| compound | space group | case | functional | remark | result | experimental value |
|---|---|---|---|---|---|---|
| YBiSc2S6 | R3 | - | r2SCAN | - | bulk modulus 75 GPa | - |
| LaY2O4HSe | R-3m | - | optB86b-vdW | - | mass density 5.44 g/cm3 | - |
| Nb-Co-Al compound Nb2CoAl3 | Pmna | - | r2SCAN | - | ΔE_f -0.48 eV atom⁻¹ | - |
| molybdenum nitride Mo4N5 | C2/m | - | r2SCAN | - | rigidity modulus 211 GPa; E 522 GPa | - |
| Zn2Ca4Sr2As2Se5 | R-3m | - | r2SCAN+rVV10 | - | average volume per atom 25.1 Å^3/atom | - |
| lithium lead cadmium oxide Li6PbCd2O6 | R-3 | element: Li | r2SCAN | - | binding energy of the most easily removed Li atom 2.31 eV; voltage to remove the most loosely bound lithium atom 2.31 V; decrease in cell volume on removing the least strongly bound Li atom 2.8 Å3; net magnetic moment of the cell with one Li atom removed relative to the pristine cell 1 Bohr magnetons | - |
| silver beryllium gallium telluride AgBeGaTe3 | Cc | silver-site vacancy | a hydrogen-like model (on r2SCAN+rVV10's band mass) | a hydrogen-like estimate | acceptor level position above E_v 0.07 eV; deepest defect level measured from the nearest band edge 0.07 eV | - |
| copper sulfide Cu7S4 | P-43m | element: Cu, temperature: 600, vacancies: 0 | PET-MAD corrected by r2SCAN, by classical dynamics | - | log₁₀ D*_Cu (600 K, perfect crystal, value or upper limit) -5.28 log₁₀ of cm²/s; activation energy of copper self-diffusion in the defect-free crystal from molecular dynamics with a DFT-corrected interatomic potential 0.22 eV | - |
| hafnium cobalt silicide Hf3Co2Si3 | Cmcm | - | r2SCAN | - | mass density 10.20 g/cm3; energy above the convex hull of competing phases 11 meV atom⁻¹; cohesion energy 6.13 eV atom⁻¹; electronic density of states at the Fermi level N(E_F) 0.50 per eV per atom | - |
| silver zinc gallium telluride AgZnGaTe3 | Cm | (51-2) slab | r2SCAN+rVV10 | - | specific surface energy 0.41 J/m2 | - |
| LaSbSe4 | P21/m | - | r2SCAN+D4 | - | mass density 6.34 g/cm3; energy above the convex hull of competing phases 101 meV atom⁻¹; electronic density of states at the Fermi level N(E_F) 0.15 per eV per atom | - |
| zirconium nickel silicide Zr3Ni6Si2 | Im-3m | - | r2SCAN | the magnetic order is undecided | largest atomic magnetic moment 0.14 Bohr magnetons; magnetization 0.07 T; spin polarization ratio at the Fermi energy (absolute value) 35 %; energy of the lowest non-ferromagnetic order relative to the ferromagnetic state 2 meV per magnetic atom | - |
| MoSeS | P-3m1 | - | rev-vdW-DF2 | - | mass density 5.91 g/cm3; energy above the convex hull of competing phases 15 meV atom⁻¹ | - |
| KHfTi2N4 | P21/m | - | r2SCAN | - | total magnetic moment per atom 0.00 μ_B/atom | - |
| Cs16Li16Co7O32B | P1 | - | r2SCAN+U | - | ΔE_f -1.66 eV atom⁻¹ | - |
| AlSiCN | Pmm2 | - | r2SCAN | - | ΔE_f -0.94 eV atom⁻¹ | - |
| sodium titanium oxide Na2Ti6O11 | C2/m | - | r2SCAN | - | largest atomic magnetic moment 0.34 Bohr magnetons; magnetization 0.00 T; spin polarization ratio at the Fermi energy (absolute value) 0.00 %; energy of the lowest non-ferromagnetic order relative to the ferromagnetic state -19 meV per magnetic atom | - |
| XA-type CoFe2Si | - | - | r2SCAN | - | average volume per atom 10.8 Å^3/atom | - |
| strontium tin ruthenium oxide Sr4Sn2RuO10 | P21/c | (100) slab | r2SCAN | on (100), O next to Sr, H to O | dissociative chemisorption energy of H2O with fragments on neighbouring sites at the r²SCAN level -1.36 eV | - |
| lithium carbide Li4C3 | C2/m | - | HSE06 | - | computed band gap 0.94 eV | - |
| Sn3O2F2 | C2/c | - | r2SCAN+rVV10 | - | total magnetic moment per atom 0.00 μ_B/atom | - |
| Bi2Te3O12 | C2/c | - | HSE06 | - | computed E_g^dir 3.92 eV | - |
| L10 ZnPd | - | - | r2SCAN+rVV10 | - | ΔE_f -0.60 eV atom⁻¹ | - |
| cobalt gallium boride CoGaB | Cmmm | - | r2SCAN | - | average volume per atom 10.7 Å^3/atom | - |
| B1 SrO | - | - | G0W0 with spin-orbit coupling | - | computed band gap 5.60 eV | band gap 5.7 eV |
| lithium gallium oxide LiGaO2 | I41/amd | - | DD-RSH-CAM with spin-orbit coupling | - | computed minimum direct energy gap less the fundamental gap with the dielectric-dependent range-separated hybrid DD-RSH-CAM 0.25 eV | - |
| Fe-Co-Al compound Fe3Co9Al4 | Pm-3m | Cu in dilute solid solution | r2SCAN | - | ΔH_sol(Cu) 0.77 eV; solution energy of Cu at the solubility limit 0.77 eV; misfit volume of Cu 3.6 Å3; change in heat of solution ΔH_sol on going from the elemental reference to saturation 0.00 eV | - |
| MgGeTeO6 | P42nm | - | r2SCAN+rVV10, averaged at 300 K | - | average hole effective mass 1.60 m0 | - |
| yttrium zirconium nitride Y5ZrN6 | P63/mmc | (0001) slab | r2SCAN | - | specific surface energy 2.36 J/m2 | - |
| ScInI6 | R3 | - | r2SCAN | - | electronic part of the relative permittivity at the r²SCAN level 4.68 | - |
| Zr11Sc4GeS30 | C2/m | - | r2SCAN | - | total magnetic moment per atom 0.00 μ_B/atom | - |
| orthorhombic antiperovskite Sr3SiO | - | - | r2SCAN | - | rigidity modulus 36 GPa; E 87 GPa | - |